{"compound": "Al3Sc", "space_group": "Pm-3m", "system": "rhodium at the scandium position, Δμi ≤ 0 and vacancy E_f ≥ 0 as the only bounds on the rich limits, no limits from other compounds", "method": "DFT-r2SCAN", "remark": "not checked against measurements", "solution energy (Al-rich, Rh from bulk Rh) [eV]": -1.04, "solution energy (Sc-rich, Rh from bulk Rh) [eV]": 0.93}
{"compound": "Si32P4O74 supercell representing PSG with Si/P = 8", "system": "one Ne atom, most stable site in a single supercell, center 2.96 Å from the nearest unperturbed host atom, shortest guest–host distance d(Ne–O) = 2.97 Å", "method": "PBE0-D3(BJ) on r2SCAN+rVV10 geometries", "remark": "not checked against measurements; the glass is a bond-switching model", "solution energy (from the free gas, negative if bound) [eV]": -0.07}